Crystal	Symmetry	Case	Theory	Remark	Result	lab value
Mg3La5	Cmmm	-	GGA-PBE	-	shear modulus 12 GPa; E-modulus 32 GPa	-
SrMg2FeH8	P-3m1	start: r²SCAN	G0W0 from r2SCAN	-	G0W0-corrected r2SCAN minimum direct band gap 3.41 eV; E_g,dir − E_g (G0W0 on r2SCAN) 0.16 eV	-
FeNa4O5	I4	-	r2SCAN+U	-	mass density 3.14 g/cm3	-
Be3P2	P42/nmc	-	r²SCAN	-	total magnetic moment per atom 0.00 μB per atom	-
NiCs2F6	Fm-3m	-	r2SCAN+U	-	volume per atom 19.5 Å³ per atom	-
B1 LaTe	-	-	vdW-DF3-opt2	-	mass density 6.64 g/cm3; energy above the convex hull of competing phases -103 meV atom⁻¹; total density of states (TDOS) at E_F 0.75 per eV per atom	density = 6.68 g/cm³ (cubic, theoretical density)
Co2ReO6	P42/mnm	-	r²SCAN	-	current spin polarization P (maximized over direction) 0.0 %; maximal altermagnetic spin-splitting energy 0.00 eV; mean altermagnetic spin-splitting energy ⟨ΔE⟩ 0.000 eV	-
MnHgLa2O6	P21/c	-	GGA-PBE	-	mass density 7.63 g/cm3; energy above the convex hull of competing phases 88 meV atom⁻¹; E_coh 5.41 eV per atom	-
Ti2MnCl6	P-31m	-	r2SCAN+U+rVV10	the magnetic order is undecided	total magnetic moment per atom 0.00 μB per atom	-
cubic vacancy-ordered double perovskite SnRb2I6	-	-	r2SCAN+rVV10	-	total magnetic moment per atom 0.00 μB per atom	-
In5RhLa	P4/mmm	-	r²SCAN	-	mass density 8.01 g/cm3; energy above the convex hull of competing phases -28 meV atom⁻¹; E_coh 3.63 eV per atom; total density of states (TDOS) at E_F 0.33 per eV per atom	-
Cs4SbF	I41/a	no spin	GGA-PBE	-	mass density 3.37 g/cm3; E_coh 2.20 eV per atom; total density of states (TDOS) at E_F 0.06 per eV per atom	-